crystal  system  functional  remark  result
the gas-phase reaction Hf(tBu)(NMe2)3 → Hf(NMe2)3 + tBu  -  a collision-limit estimate on r2SCAN-D4//PBE0-D3(BJ)  not checked against measurements  log10 of an upper bound on the high-pressure rate constant in s⁻¹ (200 °C) -6.8; log10 of an upper bound on the high-pressure rate constant in s⁻¹ (300 °C) -2.1; log10 of an upper bound on the high-pressure rate constant in s⁻¹ (400 °C) 1.3
gas-phase reaction SiF3(OSiMe3) → SiF3 + OSiMe3  -  a collision-limit estimate on CCSD(T)//PBE0-D3(BJ)  not checked against measurements  log10 of an upper bound on the high-pressure rate constant in s⁻¹ (200 °C) -49.1; log10 of an upper bound on the high-pressure rate constant in s⁻¹ (300 °C) -37.2; log10 of an upper bound on the high-pressure rate constant in s⁻¹ (400 °C) -28.8
the gas-phase reaction Cu(acac)(OH2) → Cu(acac) + H2O  acac: acetylacetonato  a collision-limit estimate on ωB97M-V//PBE0-D3(BJ)  not checked against measurements  log10 of an upper bound on the high-pressure rate constant in s⁻¹ (200 °C) 9.3; log10 of an upper bound on the high-pressure rate constant in s⁻¹ (300 °C) 10.6; log10 of an upper bound on the high-pressure rate constant in s⁻¹ (400 °C) 11.4
the gas-phase reaction [Lu(NEt2)3]2 → 2 Lu(NEt2)3  -  a collision-limit estimate on r2SCAN-D4//PBE0-D3(BJ)  not checked against measurements  log10 of an upper bound on the high-pressure rate constant in s⁻¹ (200 °C) -3.2; log10 of an upper bound on the high-pressure rate constant in s⁻¹ (300 °C) 1.1; log10 of an upper bound on the high-pressure rate constant in s⁻¹ (400 °C) 4.2
gas-phase reaction Fe(CO)4(thf) → Fe(CO)4 + THF  thf: tetrahydrofuran  a collision-limit estimate on ωB97M-V//PBE0-D3(BJ)  not checked against measurements; unsure, as CCSD(T) disagrees; a ground state's spin is unsure; at the collision or kT/h limit  log10 of an upper bound on the high-pressure rate constant in s⁻¹ (300 °C) 13.1; log10 of an upper bound on the high-pressure rate constant in s⁻¹ (400 °C) 13.1
gas-phase reaction Ge(hmds)2 → Ge(hmds) + hmds  hmds: bis(trimethylsilyl)amido  a collision-limit estimate on PBE0-D3(BJ)  not checked against measurements  log10 of an upper bound on the high-pressure rate constant in s⁻¹ (200 °C) -14.7; log10 of an upper bound on the high-pressure rate constant in s⁻¹ (300 °C) -8.2; log10 of an upper bound on the high-pressure rate constant in s⁻¹ (400 °C) -3.6
the gas-phase reaction Ti(NMe2)3(NC4H8) → Ti(NMe2)3 + NC4H8  NC4H8: pyrrolidino  a collision-limit estimate on ωB97M(2)//PBE0-D3(BJ)  not checked against measurements  log10 of an upper bound on the high-pressure rate constant in s⁻¹ (200 °C) -18.1; log10 of an upper bound on the high-pressure rate constant in s⁻¹ (300 °C) -11.6; log10 of an upper bound on the high-pressure rate constant in s⁻¹ (400 °C) -6.9
gas-phase reaction PCl2(OtBu) → PCl2 + OtBu  -  a collision-limit estimate on ωB97M-V//PBE0-D3(BJ)  not checked against measurements  log10 of an upper bound on the high-pressure rate constant in s⁻¹ (200 °C) -20.2; log10 of an upper bound on the high-pressure rate constant in s⁻¹ (300 °C) -13.2; log10 of an upper bound on the high-pressure rate constant in s⁻¹ (400 °C) -8.4
gas-phase reaction Fe(dmamp)2 → Fe(dmamp) + dmamp  dmamp: 1-dimethylamino-2-methyl-2-propoxo  a collision-limit estimate on ωB97M(2)//PBE0-D3(BJ)  not checked against measurements; the functionals disagree widely; a ground state's spin is unsure  log10 of an upper bound on the high-pressure rate constant in s⁻¹ (200 °C) -30.3; log10 of an upper bound on the high-pressure rate constant in s⁻¹ (300 °C) -21.2; log10 of an upper bound on the high-pressure rate constant in s⁻¹ (400 °C) -14.8
the gas-phase reaction BH2(OSiMe3) → BH2 + OSiMe3  -  a collision-limit estimate on r2SCAN-D4//PBE0-D3(BJ)  not checked against measurements  log10 of an upper bound on the high-pressure rate constant in s⁻¹ (200 °C) -48.3; log10 of an upper bound on the high-pressure rate constant in s⁻¹ (300 °C) -36.6; log10 of an upper bound on the high-pressure rate constant in s⁻¹ (400 °C) -28.4
the gas-phase reaction SnCl2(OiPr)2 → SnCl2(OiPr) + OiPr  -  a collision-limit estimate on CCSD(T)//PBE0-D3(BJ)  not checked against measurements  log10 of an upper bound on the high-pressure rate constant in s⁻¹ (200 °C) -15.1; log10 of an upper bound on the high-pressure rate constant in s⁻¹ (300 °C) -8.8; log10 of an upper bound on the high-pressure rate constant in s⁻¹ (400 °C) -4.4
gas-phase reaction [AlHMe2]2 → 2 AlHMe2  -  a collision-limit estimate on PBE0-D3(BJ)  not checked against measurements  log10 of an upper bound on the high-pressure rate constant in s⁻¹ (200 °C) 2.5; log10 of an upper bound on the high-pressure rate constant in s⁻¹ (300 °C) 5.4; log10 of an upper bound on the high-pressure rate constant in s⁻¹ (400 °C) 7.4